Calculated properties

Within r2SCAN+rVV10, Sb_{Mo} (site 2 of 2) in hexagonal Mo3 S6 Se2 V1 (P-6m2) (1 in 9) is found to have a lattice constant a of 3.254 Å, a lattice constant c of 24.97 Å, a mean distance from the doped site to its 6 nearest neighbours of 2.576 Å and a change in volume per atom of 2.531 %.
V3Rh2 (I4/mmm) was studied in r²SCAN, where its lattice constant a equals 2.943 Å, its lattice constant c equals 15.58 Å, its density equals 8.830 g/cm³, its mean distance to the nearest neighbour equals 2.520 Å and its shortest distance between two atoms equals 2.510 Å.
Within r²SCAN, V substituting for Ru (site 2 of 3) in Ca2Ru3O8 (P1) (1 in 6) is found to have a lattice constant a of 4.986 Å, a lattice constant b of 6.049 Å, a lattice constant c of 6.355 Å, a mean distance from the doped site to its 6 nearest neighbours of 1.945 Å and a change in volume per atom of -1.488 %.
Within r2SCAN+D3(BJ), Sb substituting for Te in ZrOTe (P4/nmm) (1 in 8) is found to have a lattice constant a of 3.628 Å, a lattice constant c of 9.017 Å, a mean distance from the doped site to its 12 nearest neighbours of 3.435 Å and a change in volume per atom of -0.207 %.